Computed values

1. hexagonal zirconium monoxide (space group No. 189), T = 300 K: r2SCAN (remark: metallic, and in good metals electrons carry most of the heat; the lattice part leaves out scattering by electrons, so may be too high) κ_L along a 36 W/(m·K), lattice thermal conductivity κ_l in the b direction 36 W/(m·K), lattice thermal conductivity along [001] 38 W/(m·K)